Calculated properties

We ran DFT-r2SCAN on La6Ag5Al (Cmmm) and found that its density of states at the Fermi level is 0.81 per eV per atom. We ran r2SCAN+U on trigonal Sr3Ti2NbO9 (P-3m1) and found that its density of states at the Fermi level is 0.21 per eV per atom. We ran DFT-r2SCAN on Ca2Ni5Si4 (Fmmm) and found that its density of states at the Fermi level is 0.61 per eV per atom. We ran DFT-r2SCAN on tetragonal TaV2W3 (P4/mmm) and found that its density of states at the Fermi level is 0.81 per eV per atom. When Ta5Ga2Si (I4/mcm) is calculated with DFT-r2SCAN, the density of states at the Fermi level is 0.40 per eV per atom. We ran DFT-r2SCAN on tetragonal La2Pd5Ga (I4mm) and found that its density of states at the Fermi level is 0.30 per eV per atom. We ran DFT-r2SCAN on tetragonal HfMn2Si2 (I4/mmm) and found that its density of states at the Fermi level is 0.38 per eV per atom. We ran DFT-r2SCAN on Ag2Au (I4/mmm) and found that its density of states at the Fermi level is 0.26 per eV per atom.